At the PBEsol level, A-lanthanum oxide (-0.75% uniaxial strain parallel to [1-100]) shows an elastic strain energy of 0.263 meV per atom and a uniaxial stress (+ tensile, − compressive) of -0.720 GPa. According to r²SCAN+SOC, the lanthanum copper sulfide LaCuS2 in P3m1 (under +0.75% shear between [0001] and [1-100]) has an elastic strain energy of 0.086 meV per atom and a stress in shear of 0.163 GPa. At the vdW-DF level, ZrSSe in P3m1 ((0001) in-plane biaxial strain of +2%) shows an elastic strain energy of 8.357 meV per atom and a mean in-plane stress σ_∥ (positive = tensile) of 2.424 GPa. At the SevenNet-0 (machine-learned potential) level, Ba4As2HBr in R-3m ((0001) in-plane biaxial strain of +3%) shows an elastic strain energy of 9.468 meV per atom and a mean in-plane stress σ_∥ (positive = tensile) of 1.424 GPa. At the PBEsol level, the lanthanum copper tin selenide La3CuSnSe7 in P63 ((0001) in-plane biaxial strain of -2.4%) shows an elastic strain energy of 6.983 meV per atom and a mean in-plane stress σ_∥ (positive = tensile) of -1.594 GPa. At the r2SCAN level, 2H-zinc selenide ((10-10) in-plane biaxial strain of -4.5%) shows an elastic strain energy of 35.52 meV per atom and a mean in-plane stress σ_∥ (positive = tensile) of -5.688 GPa. At the r²SCAN+D3(BJ) level, silicon phosphide (SiP) in R-3m ((0001) in-plane biaxial strain of -2%) shows an elastic strain energy of 11.47 meV per atom and a mean in-plane stress σ_∥ (positive = tensile) of -4.650 GPa. According to PBEsol, InSb2Te in P-1 ((010) in-plane biaxial strain of -0.5%) has an elastic strain energy of 0.438 meV per atom and a mean in-plane stress σ_∥ (positive = tensile) of -0.472 GPa. At the r2SCAN level, the calcium zinc oxide Ca4ZnO5 in I4 (under +3.6% shear between [001] and [110]) shows an elastic strain energy of 3.882 meV per atom and a stress in shear of 2.653 GPa. According to PET-OMat-S (machine-learned potential), ordered In0.4Al0.6P0.8Sb0.2 in R3m ((11-20) in-plane biaxial strain of +1%) has an elastic strain energy of 1.967 meV per atom and a mean in-plane stress σ_∥ (positive = tensile) of 1.266 GPa. At the SCAN level, ordered Sn0.25Si0.25Ge0.5 in P-4m2 ((001) in-plane biaxial strain of -2.25%) shows an elastic strain energy of 10.26 meV per atom and a mean in-plane stress σ_∥ (positive = tensile) of -3.014 GPa. At the PET-MAD-S 1.6 (machine-learned potential) level, Zn2GaAl3O8 in R-3m (+2.4% biaxial strain in the (0001) plane, other dimensions held) shows an elastic strain energy of 15.27 meV per atom and a mean in-plane stress σ_∥ (positive = tensile) of 10.08 GPa. According to PBEsol, Ba2LaTaO6 in R-3 (-3% biaxial strain in the (0001) plane, other dimensions held) has an elastic strain energy of 31.53 meV per atom and a mean in-plane stress σ_∥ (positive = tensile) of -11.44 GPa. At the EAM (force field) level, gold (Au) ((111) in-plane biaxial strain of +3%) shows an elastic strain energy of 15.13 meV per atom and a mean in-plane stress σ_∥ (positive = tensile) of 4.375 GPa. At the r²SCAN+rVV10 level, MoO3-II in P21/m (+4.5% biaxial strain in the (001) plane) shows an elastic strain energy of 28.86 meV per atom and a mean in-plane stress σ_∥ (positive = tensile) of 7.482 GPa. At the PBEsol level, Al2GaB2Sb5 in R3m (-1% uniaxial strain parallel to [0001]) shows an elastic strain energy of 1.005 meV per atom and a uniaxial stress (+ tensile, − compressive) of -1.325 GPa.